Simulation summary

transition-state theory on HSE06-D3(BJ)//r2SCAN+rVV10 gives the reaction O-Mg(C5H5)* + H2O → O-Mg(OH)* + CpH (co-reactant's ligand exchange; following O-H* + MgCp2 → O-Mg(C5H5)* + CpH; the grafted Mg is bonded to one O and one OH of the surface) on α-cristobalite SiO2(101) with 4.9 single silanols per nm² (1.63 nm² cell) (remark: r2SCAN+rVV10 missed its lab check on barriers; the products lie above the transition state) a common logarithm of the barrier-crossing frequency per free site, in s⁻¹, from the gas at 1 Torr and 200 °C of 4.8, a common logarithm of the barrier-crossing frequency per free site, in s⁻¹, from the gas at 1 Torr and 300 °C of 4.3, a common logarithm of the barrier-crossing frequency per free site, in s⁻¹, from the gas at 1 Torr and 400 °C of 4.0, a log10 k (s⁻¹) for barrier crossing from the adsorbed state, 100 °C of 4.8, a log10 k (s⁻¹) for barrier crossing from the adsorbed state, 200 °C of 6.5 and a log10 k (s⁻¹) for barrier crossing from the adsorbed state, 300 °C of 7.6.
transition-state theory on rev-vdW-DF2//r2SCAN+rVV10 gives the etch step (*Si)2(*SiH)SiH + CF2(g) → (*Si)2SiH-CF2-*SiH (CF2 inserting into the Si-Si dimer bond) on Si(100)-(2×1) slab fully H-capped at the dimers, one H per dimer atom (1.18 nm² supercell) (remark: r2SCAN+rVV10 missed its lab check on barriers) a log10 of the gas-surface reaction rate per open site in s⁻¹ at 1 Torr and 25 °C, gas phase as the initial state of -4.0, a log10 of the gas-surface reaction rate per open site in s⁻¹ at 1 Torr and 250 °C, gas phase as the initial state of -1.7, a log10 of the gas-surface reaction rate per open site in s⁻¹ at 1 Torr and 600 °C, gas phase as the initial state of -0.3 and a log10 k (k in s⁻¹) at 25 °C, starting from the adsorbed state of 4.3.